- Mo(110) (clean surface), surface Mo atom (bonded to 10 Mo, and to 2 C of the adsorbate; level with the adsorbate-free surface's top heavy atom; one of 2 alike) beside intact adsorbed Mo(C6H6)2, coverage 0.89 per nm²: r²SCAN on r²SCAN+rVV10 geometries (remark: partly dissociated, with a bond stretched by over 18%) net Bader charge of the molybdenum atom in the ground state 0.35 e, Q_Bader of Mo (final state, incl. core-hole charge) -0.13 e, difference between the highest and lowest initial-state Mo 3d5/2 shifts of like atoms 0.11 eV